DFT results

[PET-OMat-S (machine-learned potential)] Na2BaSiSe4 in I-42m: C44 = 10.60 GPa, νH = 0.361, longitudinal sound velocity vl (polycrystalline) = 3.151 km s⁻¹, speed of sound (shear waves, polycrystal) = 1.469 km s⁻¹, Debye temperature from elastic wave velocities = 160.3 K
[MACE-MPA-0+D3(BJ) (machine-learned potential)] ScAl2Ga2N5 in I-4m2: C44 = 97.97 GPa, νH = 0.307, longitudinal sound velocity vl (polycrystalline) = 7.793 km s⁻¹, speed of sound (shear waves, polycrystal) = 4.114 km s⁻¹, Debye temperature from elastic wave velocities = 605.2 K
[MACE-MPA-0 (machine-learned potential)] CaAl2ZrO6 in P4/mmm: C44 = 133.5 GPa, νH = 0.222, longitudinal sound velocity vl (polycrystalline) = 8.784 km s⁻¹, speed of sound (shear waves, polycrystal) = 5.248 km s⁻¹, Debye temperature from elastic wave velocities = 802.6 K
[r2SCAN meta-GGA] FeCoSi in P6_3/mmc (remark: doubtful): C44 = 29.08 GPa, νH = 0.360, longitudinal sound velocity vl (polycrystalline) = 6.365 km s⁻¹, speed of sound (shear waves, polycrystal) = 2.976 km s⁻¹, Debye temperature from elastic wave velocities = 447.1 K
[PET-MAD-S 1.6 (machine-learned potential)] Pb2CdSnSe4 in R3m: C44 = 25.23 GPa, νH = 0.335, longitudinal sound velocity vl (polycrystalline) = 3.254 km s⁻¹, speed of sound (shear waves, polycrystal) = 1.621 km s⁻¹, Debye temperature from elastic wave velocities = 179.9 K
[SevenNet-l3i5 (machine-learned potential)] Ca2MgAuN in P4/mmm: C44 = 33.75 GPa, νH = 0.272, longitudinal sound velocity vl (polycrystalline) = 4.437 km s⁻¹, speed of sound (shear waves, polycrystal) = 2.482 km s⁻¹, Debye temperature from elastic wave velocities = 302.0 K
[MACE-MPA-0 (machine-learned potential)] CoIn2S4 in I-4: C44 = 24.52 GPa, νH = 0.245, longitudinal sound velocity vl (polycrystalline) = 3.466 km s⁻¹, speed of sound (shear waves, polycrystal) = 2.015 km s⁻¹, Debye temperature from elastic wave velocities = 228.9 K
[PET-OMat-S (machine-learned potential)] Mg3IrAu2 in P4/mmm: C44 = 58.15 GPa, νH = 0.302, longitudinal sound velocity vl (polycrystalline) = 3.753 km s⁻¹, speed of sound (shear waves, polycrystal) = 1.998 km s⁻¹, Debye temperature from elastic wave velocities = 258.6 K